## HCOOH* on Mo(110)
rev-vdW-DF2 results
closest O(ads)–Mo(surf) contact: 2.15 Å
closest C(ads)–Mo(surf) contact: 2.20 Å
maximum O-C bond length within the adsorbate: 1.47 Å
internal C-H bond length of the adsorbate: 1.10 Å
internal O-H bond length of the adsorbate: 0.98 Å